{"compound": "monoclinic Sn₂O(C₄O₄)·H₂O", "space_group": "C2/m", "method": "r2SCAN+rVV10", "exfoliation energy [meV/Å²]": 21.7, "exfoliation energy [meV/atom]": 44, "layer ionisation energy [eV]": 5.37, "layer electron affinity [eV]": 2.43}
{"compound": "MgHg2CdS4", "space_group": "I-42m", "system": "(110) surface, ending in Hg2S2 over MgCdS2, from the bulk band edges", "method": "HSE06", "ionization energy [eV]": 6.8}
{"compound": "SnGeTe2", "space_group": "Pm", "method": "r2SCAN+rVV10", "formation energy [eV/atom]": -0.1}
{"compound": "luzonite-type InGa₃As₄", "system": "(110) slab, outermost layer InGaAs₂, subsurface Ga₂As₂, from the bulk band edges", "method": "r2SCAN+rVV10", "ionization energy [eV]": 5.0}
{"compound": "Ag3SbTe4", "space_group": "C2/m", "system": "(021) surface, ending in Te over Ag3SbTe2", "method": "r2SCAN+rVV10", "surface energy [J/m2]": 0.5}
{"compound": "rhombohedral ThHTeI", "space_group": "R3m", "method": "r2SCAN+rVV10", "volume [Å³/atom]": 28}
{"compound": "YBiO3", "space_group": "R3c", "system": "F on O's site", "method": "r2SCAN with HSE06 band edges", "remark": "further charges may be stable", "unpaired electrons (charge +1)": 0.00, "unpaired electrons (charge 0)": 1}
{"compound": "chalcopyrite ZnGeAs2", "space_group": "I-42d", "system": "interstitial As", "method": "r2SCAN with HSE06 band edges", "zero phonon line (electron capture at charge +1) [eV]": 0.53, "relaxation energy (electron capture at charge +1) [eV]": 0.76}